We ran r²SCAN+rVV10 on Y2CSe [#166] and found that its formation enthalpy is -1.44 eV atom⁻¹.
When MnPF6 [#148] is calculated with r²SCAN+U, the formation enthalpy is -2.45 eV atom⁻¹.
We ran r2SCAN meta-GGA on WMoC [#33] and found that its formation enthalpy is -0.08 eV atom⁻¹.
When ZrRhP [#216] is calculated with r2SCAN meta-GGA, the formation enthalpy is -1.18 eV atom⁻¹.
When Dion–Jacobson layered perovskite CsLaNb2O7 is calculated with r2SCAN meta-GGA, the formation enthalpy is -3.10 eV atom⁻¹.
When ZrFe2Ir5 [#139] is calculated with DFT (PBE), the formation enthalpy is -0.38 eV atom⁻¹.
When LiMg2MnH6 [#225] is calculated with r2SCAN meta-GGA, the formation enthalpy is -0.26 eV atom⁻¹.
We ran r2SCAN meta-GGA on TiCo2Ni [#63] and found that its formation enthalpy is -0.25 eV atom⁻¹.
When KNaFeO(PO4) [Pbcm] is calculated with r2SCAN meta-GGA, the formation enthalpy is -2.21 eV atom⁻¹.
We ran r²SCAN+U on Mn2Fe5O12 [#148] and found that its formation enthalpy is -1.63 eV atom⁻¹.
We ran r²SCANh on Li5Cu3S4 [#215] and found that its formation enthalpy is -1.05 eV atom⁻¹.
When CaRhPdB2 [#22] is calculated with r2SCAN meta-GGA, the formation enthalpy is -0.51 eV atom⁻¹.